{"formula": "amorphous In-Ga-Zn oxide (In:Ga:Zn = 10:1:1)", "case": "In atom (neighbours O at 2.11, 2.14, 2.15, 2.25 and 2.31 Å; H at 1.87 Å; nearest metal In at 2.95 Å; 1.87 Å from the defect) at interstitial H (charge -1; as H on metal; nearest metals In at 1.9 Å, In at 2.2 Å, Ga at 2.9 Å, Zn at 2.9 Å and In at 3.1 Å)", "xc": "HSE06 ΔSCF on r2SCAN geometries", "remark": "not checked against measurements; a learned potential made the glass; usually not the lowest form at this charge; without the cell's charged background, about 0.2 eV higher per unit of positive charge", "core-electron binding energy shift ΔCEBE of In 3d from the In mean in the defect-free film [eV]": 0.01}
{"formula": "a-InGaZnO (In:Ga:Zn = 5:1:3)", "case": "In atom (with a share of the trapped electrons; neighbours O at 2.14, 2.17, 2.23 and 2.30 Å; nearest metal In at 2.92 Å; 1.81 Å from the defect) at an O vacancy holding one H (charge -1; as H on metal; the missing O was bonded to 4 In; nearest metals In at 1.8 Å, In at 1.9 Å, In at 2.1 Å, In at 2.8 Å and Ga at 3.7 Å)", "xc": "LAK ΔSCF on r2SCAN geometries", "remark": "not checked against measurements; a learned potential made the glass; it may ionize in a larger cell; metals trap two of the electrons, and in HSE06 such forms are almost never as stable as charge +1; without the cell's charged background, about 0.2 eV higher per unit of positive charge", "core-electron binding energy shift ΔCEBE of In 3d from the In mean in the defect-free film [eV]": -0.56}
{"formula": "amorphous Al2O3 on the (001) surface of bixbyite In2O3", "case": "In atom (bonded to 5 O at 2.06 to 2.22 Å and 1 Cl at 2.45 Å; bonded to the added Cl; 4.0 Å into the bixbyite In2O3 from the interface) at an O vacancy with added Cl (charge +1; 2.5 Å into the bixbyite In2O3 from the interface) in a stack", "xc": "PBEsol ΔSCF on HSE06 geometries", "remark": "atoms' shifts narrowly missed their lab check; one small model of the interface; includes a wider rearrangement of the stack", "core-level In 3d binding-energy shift (relative to the mean line inside the bixbyite In2O3 without the defect) [eV]": 0.50, "initial-state part of the In 3d shift (relative to the mean line inside the bixbyite In2O3 without the defect) [eV]": 0.57, "final-state (screening) part of the In 3d shift (relative to the mean line inside the bixbyite In2O3 without the defect) [eV]": -0.07}
{"formula": "amorphous In2O3", "case": "In atom (neighbours O at 2.08, 2.10, 2.11, 2.21 and 2.22 Å; nearest metal In at 3.31 Å; 2.68 Å from the defect) at interstitial H (charge +1; as a hydroxyl; nearest metals In at 2.7 Å, In at 2.7 Å, In at 2.7 Å, In at 3.2 Å and In at 3.8 Å)", "xc": "LAK ΔSCF on r2SCAN geometries", "remark": "not checked against measurements; a learned potential made the glass; the structure isn't a minimum in HSE06; without the cell's charged background, about 0.2 eV higher per unit of positive charge", "core-electron binding energy shift ΔCEBE of In 3d from the In mean in the defect-free film [eV]": 0.40}
{"formula": "amorphous ternary oxide containing indium and gallium in a mole ratio of 1 to 5", "case": "In atom (with a share of the trapped electrons; neighbours O at 2.14, 2.17, 2.21 and 2.22 Å; nearest metal Ga at 2.75 Å; 3.59 Å from the defect) at an O vacancy holding one H (charge -1; as H on metal; the missing O was bonded to 1 In and 2 Ga; nearest metals In at 1.9 Å, Ga at 2.0 Å, Ga at 2.8 Å, Ga at 3.5 Å and Ga at 3.6 Å)", "xc": "LAK ΔSCF on r2SCAN geometries", "remark": "not checked against measurements; a learned potential made the glass; it may ionize in a larger cell; metals trap two of the electrons, and in HSE06 such forms are almost never as stable as charge +1; without the cell's charged background, about 0.2 eV higher per unit of positive charge", "core-electron binding energy shift ΔCEBE of In 3d from the In mean in the defect-free film [eV]": -1.07}
{"formula": "amorphous ternary oxide containing indium and zinc in a mole ratio of 2 to 1", "case": "In atom (neighbours O at 2.06, 2.07, 2.13, 2.17 and 2.30 Å; nearest metal In at 3.19 Å; 2.55 Å from the defect) at interstitial H (charge +1; as a hydroxyl; nearest metals In at 2.6 Å, In at 2.6 Å, In at 2.9 Å, In at 3.4 Å and In at 3.5 Å)", "xc": "LAK ΔSCF on r2SCAN geometries", "remark": "not checked against measurements; a learned potential made the glass; without the cell's charged background, about 0.2 eV higher per unit of positive charge", "core-electron binding energy shift ΔCEBE of In 3d from the In mean in the defect-free film [eV]": -0.15}
{"formula": "amorphous ternary oxide containing indium and gallium in a mole ratio of 1 to 1", "case": "In atom (with a share of the trapped electrons; neighbours O at 2.11, 2.18, 2.22 and 2.32 Å; nearest metal In at 2.96 Å; 2.6 Å from the defect) at interstitial H (charge -1; as a hydroxyl; nearest metals Ga at 2.4 Å, In at 2.5 Å, In at 2.6 Å, Ga at 3.1 Å and In at 3.2 Å)", "xc": "LAK ΔSCF on r2SCAN geometries", "remark": "not checked against measurements; a learned potential made the glass; metals trap two of the electrons, and in HSE06 such forms are almost never as stable as charge +1; includes a lasting rearrangement of the glass; without the cell's charged background, about 0.2 eV higher per unit of positive charge", "core-electron binding energy shift ΔCEBE of In 3d from the In mean in the defect-free film [eV]": -0.33}
{"formula": "amorphous In-Zn oxide (In:Zn = 5:1)", "case": "In atom (neighbours O at 2.05, 2.13, 2.15, 2.20, 2.30 and 2.34 Å; nearest metal In at 3.06 Å), defect-free, quenched sample 5", "xc": "LAK ΔSCF on r2SCAN geometries", "remark": "not checked against measurements; a learned potential made the glass", "core-electron binding energy shift ΔCEBE of In 3d from the In mean in the defect-free film [eV]": 0.03}
{"formula": "a-InGaZnO (In:Ga:Zn = 2:1:3)", "case": "In atom (with a share of the trapped electrons; neighbours O at 2.20, 2.22, 2.23 and 2.48 Å; nearest metal Ga at 2.67 Å; 2.86 Å from the defect) at interstitial H (charge -1; as a hydroxyl; nearest metals In at 2.5 Å, In at 2.5 Å, Zn at 2.9 Å, In at 2.9 Å and Zn at 3.0 Å)", "xc": "r2SCAN ΔSCF", "remark": "not checked against measurements; a learned potential made the glass; metals trap two of the electrons, and in HSE06 such forms are almost never as stable as charge +1; includes a lasting rearrangement of the glass; without the cell's charged background, about 0.2 eV higher per unit of positive charge", "core-electron binding energy shift ΔCEBE of In 3d from the In mean in the defect-free film [eV]": -0.04}
{"formula": "amorphous SiO2 on amorphous InGaZnO4 (model 2)", "case": "In atom (bonded to 5 O at 2.04 to 2.44 Å and 1 F at 2.30 Å; bonded to the added F; 1.3 Å into the amorphous InGaZnO4 from the interface) at an O vacancy with added F (charge +1; 0.5 Å into the amorphous SiO2 from the interface) in a stack", "xc": "HSE06 ΔSCF", "remark": "atoms' shifts narrowly missed their lab check; one small model of the interface; includes a wider rearrangement of the stack", "In 3d core-level shift relative to the same atom in the defect-free structure [eV]": 0.77}
{"formula": "amorphous ternary oxide containing indium and zinc in a mole ratio of 1 to 3", "case": "In atom (neighbours O at 2.08, 2.13, 2.18 and 2.29 Å; H at 1.81 Å; nearest metal In at 3.09 Å; 1.81 Å from the defect) at an O vacancy holding one H (charge +1; as H on metal; the missing O was bonded to 3 In and 1 Zn; nearest metals In at 2.0 Å, In at 2.3 Å, Zn at 2.6 Å, In at 2.7 Å and In at 3.6 Å)", "xc": "HSE06 ΔSCF on r2SCAN geometries", "remark": "not checked against measurements; a learned potential made the glass; without the cell's charged background, about 0.2 eV higher per unit of positive charge", "core-electron binding energy shift ΔCEBE of In 3d from the In mean in the defect-free film [eV]": 0.18}
{"formula": "amorphous HfO2 on amorphous In2O3", "case": "In atom (bonded to 5 O at 2.03 to 2.24 Å; 2.9 Å from the defect's centre; 2.5 Å into the amorphous In2O3 from the interface) at an O vacancy with added NH (charge +5; spin moment 1 μB; 1.3 Å into the amorphous In2O3 from the interface) in a stack", "xc": "r2SCAN ΔSCF on HSE06 geometries", "remark": "atoms' shifts narrowly missed their lab check; one small model of the interface; the mean of any spin-split line; includes a wider rearrangement of the stack; atoms move off their sites; the passivant doesn't stay bonded at the defect", "In 3d core-level shift relative to the same atom in the defect-free structure [eV]": 1.05}
{"formula": "a-InGaZnO (In:Ga:Zn = 1:3:2)", "case": "In atom (with a share of the trapped electrons; neighbours O at 2.09, 2.13 and 2.19 Å; nearest metal Zn at 2.59 Å; 1.83 Å from the defect) at an O vacancy (charge 0; the missing O was bonded to 2 In, 1 Ga and 1 Zn; nearest metals In at 1.8 Å, Zn at 1.9 Å, In at 2.3 Å, Zn at 3.2 Å and Ga at 3.2 Å)", "xc": "HSE06 ΔSCF on r2SCAN geometries", "remark": "not checked against measurements; a learned potential made the glass; includes a lasting rearrangement of the glass", "core-electron binding energy shift ΔCEBE of In 3d from the In mean in the defect-free film [eV]": -0.69}
{"formula": "amorphous In-Ga-Zn oxide (In:Ga:Zn = 2:1:2)", "case": "In atom (neighbours O at 2.07, 2.16, 2.21 and 2.52 Å; H at 1.76 Å; nearest metal Ga at 3.08 Å; 1.76 Å from the defect) at an O vacancy holding one H (charge +1; as H on metal; the missing O was bonded to 2 In and 1 Zn; nearest metals In at 2.1 Å, Zn at 2.5 Å, Zn at 2.6 Å, In at 2.7 Å and Zn at 3.2 Å)", "xc": "LAK ΔSCF on r2SCAN geometries", "remark": "not checked against measurements; a learned potential made the glass; without the cell's charged background, about 0.2 eV higher per unit of positive charge", "core-electron binding energy shift ΔCEBE of In 3d from the In mean in the defect-free film [eV]": 0.31}
{"formula": "a-InGaZnO (In:Ga:Zn = 5:1:6)", "case": "In atom (with a share of the trapped electrons; neighbours O at 2.13, 2.27, 2.27, 2.28 and 2.37 Å; nearest metal Zn at 2.94 Å; 2.2 Å from the defect) at an O vacancy (charge 0; the missing O was bonded to 3 In; nearest metals In at 1.5 Å, In at 2.2 Å, In at 2.6 Å, In at 3.5 Å and Zn at 3.5 Å)", "xc": "LAK ΔSCF on r2SCAN geometries", "remark": "not checked against measurements; a learned potential made the glass; includes a lasting rearrangement of the glass", "core-electron binding energy shift ΔCEBE of In 3d from the In mean in the defect-free film [eV]": -0.12}
{"formula": "amorphous ternary oxide containing indium and gallium in a mole ratio of 3 to 1", "case": "In atom (neighbours O at 2.00, 2.04, 2.10 and 2.14 Å; nearest metal Ga at 3.25 Å; 2.12 Å from the defect) at an O vacancy (charge +2; the missing O was bonded to 3 In and 1 Ga; nearest metals In at 2.1 Å, In at 2.2 Å, In at 2.6 Å, Ga at 2.6 Å and In at 3.6 Å)", "xc": "HSE06 ΔSCF on r2SCAN geometries", "remark": "not checked against measurements; a learned potential made the glass; without the cell's charged background, about 0.2 eV higher per unit of positive charge", "core-electron binding energy shift ΔCEBE of In 3d from the In mean in the defect-free film [eV]": 0.52}
{"formula": "amorphous ternary oxide containing indium and gallium in a mole ratio of 2 to 1", "case": "In atom (with a share of the trapped electrons; neighbours O at 2.08, 2.25, 2.28, 2.28 and 2.29 Å; nearest metal In at 3.01 Å; 2.08 Å from the defect) at an O vacancy (charge 0; the missing O was bonded to 3 In and 1 Ga; nearest metals In at 2.0 Å, In at 2.1 Å, In at 2.1 Å, Ga at 2.3 Å and Ga at 4.0 Å)", "xc": "LAK ΔSCF on r2SCAN geometries", "remark": "not checked against measurements; a learned potential made the glass; it may ionize in a larger cell", "core-electron binding energy shift ΔCEBE of In 3d from the In mean in the defect-free film [eV]": -0.53}
{"formula": "zinc-blende ZnSe", "sg": "F-43m", "case": "In substituting for Zn neighboring Al substituting for Zn, charge 0, atom: In with 4 Se at 2.67 to 3.35 Å, 1 Al at 2.76 Å and 2 Zn at 3.23 Å, part of the defect", "xc": "HSE06 ΔSCF on r2SCAN geometries", "remark": "such values missed their lab check, which had only other elements", "In 3d XPS chemical shift vs. In on the Zn site (q = +1) [eV]": -1.57}
{"formula": "a-InGaZnO (In:Ga:Zn = 2:1:1)", "case": "nearest metal to an H on metal at an O vacancy holding one H (charge +1)", "xc": "HSE06 ΔSCF on r2SCAN geometries", "remark": "not checked against measurements; a learned potential made the glass; without the cell's charged background, about 0.2 eV higher per unit of positive charge; some sites include a lasting rearrangement of the glass", "In 3d ⟨ΔEb⟩ over 9 In sites (zero at the mean In binding energy of the film without defects) [eV]": 0.14, "lowest In 3d binding energy shift among 9 In sites with respect to the In average in the defect-free film [eV]": -0.27, "In 3d BE shift vs. the defect-free film's In mean (highest of 9 sites occupied by In) [eV]": 0.37, "mean In 3d binding-energy shift of the 6 sites coordinated by 4 O and 1 H, referenced to the mean for In in the defect-free film [eV]": 0.18, "mean In 3d binding-energy shift of the 3 sites coordinated by 5 O and 1 H, referenced to the mean for In in the defect-free film [eV]": 0.06, "Zn 2p ⟨ΔEb⟩ over 7 Zn sites (zero at the mean Zn binding energy of the film without defects) [eV]": 0.43}
{"formula": "HfO2 on In3GaZn2O8 (both amorphous)", "case": "In atom (bonded to 5 O at 2.02 to 2.20 Å; 2.9 Å from the defect's centre; 1.1 Å into the amorphous In3GaZn2O8 from the interface) at interstitial O (charge 0; 1.0 Å into the amorphous HfO2 from the interface) in a stack", "xc": "PBEsol ΔSCF on HSE06 geometries", "remark": "atoms' shifts narrowly missed their lab check; one small model of the interface", "In 3d core-electron binding energy shift (ΔCEBE), zeroed at the interior average of the amorphous In3GaZn2O8 film without the defect [eV]": -0.01, "initial-state In 3d CLS vs. the mean line of the defect-free a-In3GaZn2O8 interior [eV]": 0.00, "total minus initial-state In 3d BE shift, both measured from the mean line inside the amorphous In3GaZn2O8 with the defect absent [eV]": -0.01}
{"formula": "am-InGaZnO4", "case": "In atom (neighbours O at 2.11, 2.13, 2.17 and 2.23 Å; H at 1.79 Å; nearest metal Zn at 3.02 Å; 1.79 Å from the defect) at an O vacancy with one H 2.3 Å away (charge -1; as H on metal; the missing O was bonded to 3 In and 1 Ga; the metals nearest to the vacant site are In at 1.9 Å, In at 1.9 Å, Ga at 2.1 Å, In at 2.6 Å and Ga at 3.6 Å)", "xc": "r2SCAN ΔSCF", "remark": "not checked against measurements; a learned potential made the glass; it may ionize in a larger cell; metals trap two of the electrons, and in HSE06 such forms are almost never as stable as charge +1; without the cell's charged background, about 0.2 eV higher per unit of positive charge", "core-electron binding energy shift ΔCEBE of In 3d from the In mean in the defect-free film [eV]": 0.23}
{"formula": "a-InGaZnO (In:Ga:Zn = 3:2:1)", "case": "In atom (neighbours O at 2.05, 2.10, 2.15, 2.17, 2.18 and 2.47 Å; nearest metal Ga at 3.20 Å; 3.32 Å from the defect) at interstitial H (charge +1; as a hydroxyl; nearest metals Ga at 2.4 Å, In at 2.6 Å, Ga at 2.7 Å, Ga at 2.7 Å and In at 3.2 Å)", "xc": "HSE06 ΔSCF on r2SCAN geometries", "remark": "not checked against measurements; a learned potential made the glass; without the cell's charged background, about 0.2 eV higher per unit of positive charge", "core-electron binding energy shift ΔCEBE of In 3d from the In mean in the defect-free film [eV]": -0.27}
{"formula": "a-InGaZnO (In:Ga:Zn = 3:1:2)", "case": "In atom (with a share of the trapped electrons; neighbours O at 2.12, 2.13, 2.14 and 2.29 Å; nearest metal Ga at 2.64 Å; 1.69 Å from the defect) at an O vacancy (charge 0; the missing O was bonded to 2 In, 1 Ga and 1 Zn; nearest metals In at 1.7 Å, Ga at 1.8 Å, In at 2.7 Å, Zn at 2.7 Å and Ga at 3.6 Å)", "xc": "HSE06 ΔSCF on r2SCAN geometries", "remark": "not checked against measurements; a learned potential made the glass", "core-electron binding energy shift ΔCEBE of In 3d from the In mean in the defect-free film [eV]": -0.67}
{"formula": "wurtzite gallium nitride", "case": "Mg substituting for Ga neighboring In substituting for Ga, charge -1, atom: In with 4 N at 2.08 to 2.13 Å, part of the defect", "xc": "r2SCAN ΔSCF", "remark": "such values missed their lab check, which had only other elements", "In 3d XPS chemical shift vs. In on the Ga site (q = 0) [eV]": -0.48, "initial-state contribution to the In 3d core-level shift relative to substitutional In on the Ga site in charge state 0 [eV]": -0.48, "final-state component of the In 3d CLS (vs. In_Ga with q = 0) [eV]": 0.00}